Computed values

chalcopyrite CdSnP2 [I-42d]
functional: AMSET without the carriers' screening of phonons (r2SCAN's bands fitted to HSE06's, with spin-orbit coupling)
POP share of the total hole scattering rate at 600 K (pure crystal): 90 %
p-type power factor anisotropy at 600 K (AMSET, best-axis peak over worst-axis value at the same doping): 1.1
doping-optimised p-type AMSET power factor along the most favourable axis at 600 K: 42.4 μW/(cm K²)
electrical conductivity σ computed with AMSET for 10¹⁹ cm⁻³ hole doping at 600 K: 72 S/cm
AMSET carrier mobility at a p-type doping level of 10¹⁹ cm⁻³ and T = 600 K: 45 cm² V⁻¹ s⁻¹

chalcopyrite As$_{2}$SiZn
functional: AMSET without the carriers' screening of phonons (r2SCAN's bands fitted to HSE06's, with spin-orbit coupling)
POP share of the total hole scattering rate at 600 K (pure crystal): 89 %
p-type power factor anisotropy at 600 K (AMSET, best-axis peak over worst-axis value at the same doping): 1.1
doping-optimised p-type AMSET power factor along the most favourable axis at 600 K: 41.8 μW/(cm K²)
electrical conductivity σ computed with AMSET for 10¹⁹ cm⁻³ hole doping at 600 K: 119 S/cm
AMSET carrier mobility at a p-type doping level of 10¹⁹ cm⁻³ and T = 600 K: 74 cm² V⁻¹ s⁻¹

Mg$_{2}$N$_{3}$Nb [C2/c, monoclinic]
functional: AMSET without the carriers' screening of phonons (r2SCAN's bands fitted to HSE06's, with spin-orbit coupling)
POP share of the total hole scattering rate at 600 K (pure crystal): 99 %
p-type power factor anisotropy at 600 K (AMSET, best-axis peak over worst-axis value at the same doping): 3.8
doping-optimised p-type AMSET power factor along the most favourable axis at 600 K: 4.7 μW/(cm K²)
electrical conductivity σ computed with AMSET for 10¹⁹ cm⁻³ hole doping at 600 K: 18 S/cm
AMSET carrier mobility at a p-type doping level of 10¹⁹ cm⁻³ and T = 600 K: 11 cm² V⁻¹ s⁻¹

AgKSe [P4/nmm, tetragonal]
functional: AMSET without the carriers' screening of phonons (r2SCAN's bands fitted to HSE06's, with spin-orbit coupling)
POP share of the total hole scattering rate at 600 K (pure crystal): 99 %
p-type power factor anisotropy at 600 K (AMSET, best-axis peak over worst-axis value at the same doping): 88.6
doping-optimised p-type AMSET power factor along the most favourable axis at 600 K: 8.5 μW/(cm K²)
electrical conductivity σ computed with AMSET for 10¹⁹ cm⁻³ hole doping at 600 K: 5 S/cm
AMSET carrier mobility at a p-type doping level of 10¹⁹ cm⁻³ and T = 600 K: 3 cm² V⁻¹ s⁻¹

BeCd$_{4}$Te$_{5}$ [I$\bar{4}$, tetragonal]
functional: AMSET without the carriers' screening of phonons (r2SCAN's bands fitted to HSE06's, with spin-orbit coupling)
POP share of the total hole scattering rate at 600 K (pure crystal): 96 %
p-type power factor anisotropy at 600 K (AMSET, best-axis peak over worst-axis value at the same doping): 1.0
doping-optimised p-type AMSET power factor along the most favourable axis at 600 K: 12.4 μW/(cm K²)
electrical conductivity σ computed with AMSET for 10¹⁹ cm⁻³ hole doping at 600 K: 37 S/cm
AMSET carrier mobility at a p-type doping level of 10¹⁹ cm⁻³ and T = 600 K: 23 cm² V⁻¹ s⁻¹

chalcopyrite CuGaTe$_{2}$, temperature: 600, bands: hse06, carriers: holes, doping: 19
functional: AMSET without the carriers' screening of phonons (r2SCAN's bands fitted to HSE06's, without spin-orbit coupling)
POP share of the total hole scattering rate at 600 K (pure crystal): 85 %
intrinsic hole–polar-phonon scattering rate at 600 K: 39.7 per ps
electrical conductivity σ computed with AMSET for 10¹⁹ cm⁻³ hole doping at 600 K: 90 S/cm
thermoelectric power from AMSET for 10¹⁹ holes/cm³ at 600 K: 438 uV/K